Simulation summary

## Pb4ZrSb3O13 [R3m, No. 160]
r2SCAN results
mean imaginary part of the interband dielectric function from 800 to 2500 nm: 0.20

## TaCu [Pmmn]
r2SCAN results
mean imaginary part of the interband dielectric function from 800 to 2500 nm: 26